DFT results

formula & case & functional & remark & binding energy of H (positive for bound) referenced to the H interstitial 5.3 Å deep in GaN, E_F at the conduction-band minimum of GaN [eV] \\
\hline
an N dangling bond (backed by three Ga) with added H near the interface of Si3N4 on GaN(1-100) & 0.8 Å into the GaN from interface 1 & r²SCAN & one site in one model; a lower structure may be missing; not checked against measurements & 3.03 \\